First-principles data

We ran DFT (PBEsol) on a Ru3Co(0001) slab (P6_3/mmc) (6.2-Å-thick slab) and found that its work function is 5.21 eV.
We ran EV93 on an Al2GeS(110) slab (I-42d) (5.9-Å-thick slab) and found that its work function is 4.58 eV.
When a (100)-oriented film of TiIrAu (thickness: approx. 13 Å, indexing: ordered cell) is calculated with vdW-DF3-opt1, the work function is 5.02 eV.
We ran r²SCAN+SOC on a LaYBi2(11-20) slab (R-3m) (9.1-Å-thick slab) and found that its work function is 3.55 eV.
When the (100) surface of Ti6Ni2N (C2/m) (10.1 Å film) is calculated with DFT-LDA, the work function is 4.56 eV.
We ran DFT (PBEsol) on a Ti2Sn(001) slab (Pnma) (17.1-Å-thick slab) and found that its work function is 3.46 eV.
When a Fe3Co(100) slab (P4/nmm) (4.2-Å-thick slab) is calculated with DFT (PBEsol), the work function is 3.98 eV.
We ran HSE06 hybrid DFT on a Cu3Al4(11-20) slab (R3m) (6.8-Å-thick slab) and found that its work function is 4.23 eV.